Formula	Space group	Case	Theory	Remark	Magnetization M [Bohr magnetons per atom]
CrFeSi	F-43m, cubic	(110) face, 5.6 Å thick film	DFT (r2SCAN)	doubtful	0.39
CoPd2Pt2Ni4	Imm2	-	DFT (r2SCAN)	-	0.75